Simulation summary

compound & system & method & remark & Cu-O distance in the transition state (breaking bond) [Å] & zero-point correction to the forward barrier [eV] \\
\hline
reaction Cu(hfac)(cod)* → Cu(cod)* + hfac* on Al-terminated θ-CuAl2(001) precovered with 15.9 Al per nm² & 1.83 nm² cell, cod: 1,5-cyclooctadiene, hfac: hexafluoroacetylacetonate & rev-vdW-DF2 & the saddle has no imaginary mode on a rigid slab & 2.25 & -0.01 \\